Calculated properties

compound  space group  case  method  remark  result  experiment
scandium vanadium oxide (ScVO4)  #13  -  PET-OMat-S (machine-learned potential)  -  minimum optical phonon frequency ω_min at the Γ point (imaginary modes negative) 82.26 cm⁻¹  -
Zr-Ta-Rh compound Zr2TaRh  #123  (110) surface, 7.0 Å film  PET-OMAD-S (machine-learned potential)  -  E_surf 1.79 J/m^2  -
lanthanum cobalt palladium antimonide (LaCoPdSb2)  #129  (110) surface, 9.0 Å film  r²SCAN+rVV10  -  E_surf 1.20 J/m^2  -
Ni-Cu compound NiCu15  #187  neutral vacancy on the Cu sublattice (site 2 of 5), 48-atom cell  BEEF-vdW  -  density of electronic states g(E) within roughly 0.4 eV on either side of the Fermi level 0.355 states/eV per atom  -
sodium lithium rhodium hydride (Na2LiRhH6)  #225  -  HSE06 hybrid DFT  -  polycrystalline longitudinal sound velocity 5.520 km s⁻¹; shear sound speed (polycrystalline) 3.424 km s⁻¹; Debye temperature from elastic constants 533.3 K  -
titanium vanadium germanide (TiVGe)  #139  neutral antisite Ti on the Ge sublattice, 30-atom cell  r2SCAN meta-GGA  -  average nearest-neighbor outward relaxation at the defect site 0.053 Å; maximum atomic displacement in the host lattice 0.090 Å  -
titanium oxide (TiO2)  #62  (001) surface, 9.0 Å film  DFT (PBEsol)  -  E_surf 0.79 J/m^2  TiO2 (rutile, P42/mnm): mean surface energy = 2.2 J/m² (anhydrous surface)
scandium manganese arsenide (Sc6MnAs2)  #189  -  DFT-LDA  -  density of electronic states g(E) within roughly 0.2 eV on either side of the Fermi level 0.741 states/eV per atom  -
Ag2TeS3  Cc  (010) surface, 11.4 Å film  HISS+SOC  -  electron affinity χ 3.24 eV  -
calcium copper arsenide (CaCuAs)  #194  -  HSE06 hybrid DFT  -  calculated widest DOS gap near the Fermi level EF 0.659 eV; calculated E_LUMO − E_HOMO 0.659 eV  -
wurtz-stannite Cu2CdSiS4  -  -  PBE0  -  calculated widest DOS gap near the Fermi level EF 3.035 eV; calculated E_LUMO − E_HOMO 3.035 eV  band gap = 2.45 eV (wurtz-stannite, 300 K, indirect)
YPdZnGe2  I-4m2  neutral Ge-on-Pd antisite, 25-atom cell  r2SCAN meta-GGA  -  density of electronic states g(E) within roughly 0.4 eV on either side of the Fermi level 0.316 states/eV per atom  -
La-Cu-Ga compound La2Cu2Ga  #12  neutral vacancy on the La sublattice, 35-atom cell, from the pure elements  DFT (PBEsol)  doubtful: it relaxed to a cell whose proportions differ from the given one's by over 8%  defect formation energy 1.66 eV  -
hafnium tantalum niobium carbide (HfTa2NbC4)  #160  (11-20) surface, 4.8 Å film  DFT (PBEsol)  -  workfunction 4.00 eV  -
iron oxide (Fe2O3)  #167  Ti atom occupying a Fe lattice site, 1 in 16  r2SCAN meta-GGA  doubtful: the cells may be in different spin or electronic states, so their differences needn't come from the stated change  density of electronic states g(E) within roughly 0.4 eV on either side of the Fermi level 0.254 states/eV per atom  -
MgCd4S3Se2  #8  Mn atom occupying a Cd lattice site (next to 4 Se), 1 in 12  SevenNet-l3i5 (machine-learned potential)  -  substitution energy E_sub 0.29 eV  -
IrBiSe  P213  (001) surface, 9.4 Å film  HSE12s+SOC  -  ionization potential 4.75 eV  -
Ti-Mo compound Ti2Mo3  #166  (11-20) surface, 13.2 Å film  r2SCAN meta-GGA  -  workfunction 4.63 eV  -
silver thallium iodide (AgTlI2)  #140  (100) surface, 12.3 Å film  DFT-LDA  -  ionization potential 6.15 eV  -
Sc3HfPt12  P4/mmm  neutral Sc vacancy (site 1 of 2), 32-atom cell, from the pure elements  r2SCAN meta-GGA  -  defect formation energy 5.62 eV  -
scandium bismuth sulfide (Sc5Bi3S)  #193  W atom occupying a Bi lattice site, 8.33% W  HSE06 hybrid DFT  -  density of electronic states g(E) within roughly 0.4 eV on either side of the Fermi level 0.497 states/eV per atom  -
H3OBr  -  neutral vacancy on the H sublattice in a sheet, 35-atom cell  DFT-LDA  -  total spin magnetic moment of the cell 1 μ_B; maximum spin magnetic moment on a single atom 0.624 μ_B  -
Hf-Ru-Rh compound Hf2RuRh  #225  Pd atom occupying a Rh lattice site, 1 in 8  DFT (PBEsol)  -  substitution energy E_sub 0.50 eV  -
Ti-W-Mn compound TiW2Mn  #216  (110) surface, 8.6 Å film  BLYP  -  workfunction 3.91 eV  -
La-Pt-Ir-Sn compound La2Pt3IrSn4  #21  neutral vacancy on the La sublattice, 30-atom cell  HSE06 hybrid DFT  -  density of electronic states g(E) within roughly 0.4 eV on either side of the Fermi level 0.440 states/eV per atom  -
Tl2CdGeSe4  I-42m  (001) surface, 10.0 Å film  r²SCAN+rVV10+SOC  -  E_surf 0.91 J/m^2  -
cesium manganese bromide (CsMnBr3)  #194  -  HSE06 hybrid DFT  not the ground state  bulk elastic modulus 12 GPa  -
Nb4V2Mo3  P-3m1  (11-20) surface, 4.5 Å film  r2SCAN meta-GGA  -  average distance from each atom to its closest neighbor 2.561 Å; film thickness measured between the outermost atomic centers 2.279 Å; minimum distance between any two atoms 2.546 Å  -
Ti-Ag-Al compound TiAgAl2  #119  neutral antisite Al on the Ag sublattice, 36-atom cell, from the pure elements  MACE-MPA-0 (machine-learned potential)  -  defect formation energy -0.84 eV  -
ScHf2Zr3N6  C2/m  (010) surface, 14.4 Å film  HISS  doubtful: it includes the strain energy of another functional's geometry  E_surf 3.22 J/m^2  -
Si2CN4  #41  Mn atom occupying a Si lattice site, 12.5% Mn  DFT (PBEsol)  doubtful: two programs disagree under PBEsol  maximum spin magnetic moment on a single atom 2.169 μ_B  -
Ti-Rh compound TiRh8  #139  (110) surface, 22.8 Å film  r²SCAN+SOC  doubtful: it includes the strain energy of another functional's geometry  E_surf 2.41 J/m^2  -